Simulation summary

Compound; System; Theory; Remark; Result
OH-terminated α-cristobalite SiO2(101) bearing 4.9 single Si–OH groups per square nanometer; "C atom (in C3H9O3Si; bonded to 3 H and O) of the adsorbed product of the step O-SiMe3* + O3 → O-SiMe2(OOOMe)* (earlier: SiMe3(NMe2) binds at O-H and loses NMe2 as HNMe2), coverage 0.61 × 10¹⁴ cm⁻²"; HSE06 ΔSCF on r2SCAN+rVV10 geometries; "not checked against measurements; the product may have lower forms"; C 1s BE shift referenced to C attached to 3 H and one Si in TMSDMA vapor 2.85 eV
a-InGaZnO4 (cooling rate 3 K/ps); "In atom (bonded to 6 O; to 5 O without the defect; 3.60 Å from the defect) at interstitial H (charge -1; as a hydroxyl; nearest metals Zn at 2.5 Å, Zn at 2.6 Å, Ga at 2.7 Å, Zn at 2.8 Å and Ga at 3.2 Å)"; DFT-r2SCAN; "not checked against measurements; a learned potential made the glass; metals trap two of the electrons, and in HSE06 such forms are almost never as stable as charge +1; includes a lasting rearrangement of the glass; without the cell's charged background, about 0.2 eV higher per unit of positive charge; with the core hole its sign may differ"; "initial-state In 1s binding energy relative to the average for indium in the defect-free film 0.17 eV; initial-state indium 1s core-electron binding energy minus that of the same atom without the defect 0.10 eV"
baddeleyite-type hafnium dioxide; Ag_{Hf}, spin state with total moment 1 μB for defect charge -2 and 0 μB for defect charge -3; DD-r2SCAN; such values missed their lab check; free-to-bound emission linewidth at 0 K (electron capture in charge state -2) 0.49 eV
clean Ru(0001); "reaction Ru(chd)(CO)3 → Ru(chd)(CO)2* + CO* (Ru(chd)(CO)3 = tricarbonyl(1,3-cyclohexadiene)ruthenium) at a full inhibitor layer of trimethoxy(propyl)silane (bound by Si(nPr)(OMe)3 → SiC6H15O3* + ½ H2; 1.9 per nm²), less one molecule per cell,, slab cell with a surface area of 1.57 nm²"; r2SCAN+rVV10; an unconfirmed saddle; "shorter active Ru-C distance in the transition state 2.03 Å; longer reacting Ru-C distance at the transition state 2.62 Å"